Computed values

At the MS-B86bl level, NbMoRu6 in No. 123 shows a mean density of states in a window of roughly ±0.4 eV centred on EF of 1.005 states/eV per atom.
At the PBEsol level, Zn substituting for Co in Y2CoPtC in P4/mmm (1 in 6) shows a mean density of states in a window of roughly ±0.4 eV centred on EF of 0.500 states/eV per atom.
At the r2SCAN level, the neutral Ti vacancy (VTi) (site 3 of 3) in Ti5Sn2 in No. 12 (28-atom cell) shows a mean density of states in a window of roughly ±0.4 eV centred on EF of 1.055 states/eV per atom.
At the PBEsol level, Te substituting for P in Al4N3P in P3m1 (1 in 4) shows a mean density of states in a window of roughly ±0.4 eV centred on EF of 0.122 states/eV per atom.
At the r2SCAN level, Ti2VB2 in P4/mbm shows a mean density of states in a window of roughly ±0.4 eV centred on EF of 0.857 states/eV per atom.
According to AM05, ZrMoSi in No. 62 has a mean density of states in a window of roughly ±0.4 eV centred on EF of 0.482 states/eV per atom.
According to r²SCAN+rVV10, a substitutional Mn impurity at the Rh site (MnRh) in Hf3Rh2PdGaAl2 in No. 8 (1 in 6) has a mean density of states in a window of roughly ±0.4 eV centred on EF of 0.464 states/eV per atom.
According to PBEsol, a substitutional Pt impurity at the Pd site (PtPd) (13-fold site) in Pd3B in No. 62 (1 in 24) has a mean density of states in a window of roughly ±0.4 eV centred on EF of 0.391 states/eV per atom.
At the r2SCAN level, a substitutional Hf impurity at the Zr site (HfZr) (next to 12 Co and 4 Zr) in Zr3Co8In in No. 156 (11.1% Hf) shows a mean density of states in a window of roughly ±0.4 eV centred on EF of 0.977 states/eV per atom, a spin polarization P close to the Fermi level of -44.37 %, a total magnetization of the cell of 28.17 μ_B and a largest atomic spin magnetic moment of 1.543 μ_B.
At the r2SCAN level, the neutral Sc vacancy (VSc) (3-fold site) in Sc3C2Sb in No. 194 (36-atom cell) shows a mean density of states in a window of roughly ±0.4 eV centred on EF of 0.524 states/eV per atom.
At the r²SCAN+SOC level, Ga4NP2Sb in No. 156 shows a mean density of states in a window of roughly ±0.4 eV centred on EF of 0.097 states/eV per atom.
According to PBEsol, the neutral Zr vacancy (VZr) (site 2 of 3) in Zr8NO3 in No. 12 (36-atom cell) has a mean density of states in a window of roughly ±0.4 eV centred on EF of 0.593 states/eV per atom.
At the r2SCAN level, the neutral Mn vacancy (VMn) (site 4 of 5) in Mn14FeCo in No. 123 (32-atom cell) (remark: doubtful: the cell may not be fully relaxed) shows a mean density of states in a window of roughly ±0.4 eV centred on EF of 0.783 states/eV per atom, a spin polarization P close to the Fermi level of -47.87 %, a total magnetization of the cell of 108.2 μ_B and a largest atomic spin magnetic moment of 3.749 μ_B.
At the HSE06 level, In substituting for Zr (6-fold site) in Zr3AlC2 MAX phase in P63/mmc (1 in 18) shows a mean density of states in a window of roughly ±0.4 eV centred on EF of 0.232 states/eV per atom.
According to rev-vdW-DF2, WMo3Cu2Al10 in No. 65 has a mean density of states in a window of roughly ±0.4 eV centred on EF of 0.192 states/eV per atom.
At the MS-PBEl level, a substitutional Li impurity at the Al site (LiAl) in L12 trinickel aluminide (1 in 8) shows a mean density of states in a window of roughly ±0.4 eV centred on EF of 0.591 states/eV per atom, a spin polarization P close to the Fermi level of -43.16 %, a total magnetization of the cell of 8.35 μ_B and a largest atomic spin magnetic moment of 0.408 μ_B.
According to r2SCAN, a substitutional Sc impurity at the Zr site (ScZr) in CaY2ZrP4 in No. 10 (1 in 4) has a mean density of states in a window of roughly ±0.4 eV centred on EF of 0.187 states/eV per atom.
According to HSE06, the neutral Au vacancy (Vac_{Au}) in V5Au in No. 65 (24-atom cell) has a mean density of states in a window of roughly ±0.4 eV centred on EF of 0.746 states/eV per atom.
According to r2SCAN, Ni12CrGe5 in P-62m (middle pair) has a mean density of states in a window of roughly ±0.4 eV centred on EF of 0.637 states/eV per atom, a spin polarization P close to the Fermi level of 5.45 %, a total magnetization of the cell of 8.792 μ_B, a largest atomic spin magnetic moment of 2.927 μ_B and an E(pair) − E(isolated defects) of -0.139 eV.
At the HSE06 level, a substitutional Cu impurity at the Pd site (CuPd) (12-fold site) in YPd5Si in No. 123 (1 in 20) shows a mean density of states in a window of roughly ±0.4 eV centred on EF of 0.148 states/eV per atom.
According to LDA, a substitutional Co impurity at the Pt site (CoPt) in TaMoRu3Pt3 in No. 187 (1 in 9) has a mean density of states in a window of roughly ±0.4 eV centred on EF of 0.686 states/eV per atom.
According to vdW-DF2, Zr4Au3In in No. 123 has a mean density of states in a window of roughly ±0.4 eV centred on EF of 0.992 states/eV per atom.
At the MS1 level, neutral He in an interstitial position (He_{i}) in ZrWGe in No. 62 (24-atom cell) shows a mean density of states in a window of roughly ±0.4 eV centred on EF of 0.418 states/eV per atom.
According to r2SCAN, a substitutional Mn impurity at the W site (MnW) in tungsten diphosphide (WP2) in No. 36 (1 in 12) has a mean density of states in a window of roughly ±0.4 eV centred on EF of 0.181 states/eV per atom, a spin polarization P close to the Fermi level of 1.94 %, a total magnetization of the cell of 1.268 μ_B and a largest atomic spin magnetic moment of 1.747 μ_B.